DFT results

Formula; Space group; Functional; Remark; ΔE_mix vs. Fmmm Pb4Se3Te and Fmmm Pb4S3Te [meV per atom]
orthorhombic Pb8Se3S3Te2; F222; PBEsol; doubtful: the cell and its end members may not have kept one structure; 12.66
orthorhombic Pb8Se5STe2; F222; HSEsol; doubtful: it includes the strain energy of another functional's geometry; 3.800